| Formula | Symmetry | Case | Functional | Remark | Result |
|---|---|---|---|---|---|
| PdS4Zr2 | I4_1/amd | B incorporated on the S sublattice (B_S), on 1 of 16 sublattice sites | PBEsol | doubtful: the moment doesn't fit the electron count, so bands are partly filled on this k-mesh | net spin magnetization integrated over the cell 0.843 μ_B; highest spin moment of any atom 0.080 μ_B |
| Ge2VF8 | C2/m | neutral F vacancy (next to 1 Ge and 1 V), 33-atom cell | HSE06+D3(BJ) | doubtful: the k-mesh, or the interpolation on it, may be too coarse | calculated energy of the lowest unoccupied state relative to the highest occupied state 0.095 eV |
| Mg2TaPt3 | P4/mmm | - | HISS | - | calculated band gap 0.0 eV |
| Fr2I5Tl3 | C2/m | (010) surface, 5.1 Å slab | r2SCAN | - | conduction band minimum below the vacuum level 1.7 eV |